[Ge(OH)₃]⁻ anion in water, trigonal pyramidal, singlet; B3LYP-D4/C-PCM with 12 explicit outer waters; mean Ge–OH bond distance 1.911 Å; mean number of solute–H···OH₂ hydrogen bonds to the outer waters 3; avg. no. of H-bonds accepted from outer H₂O 5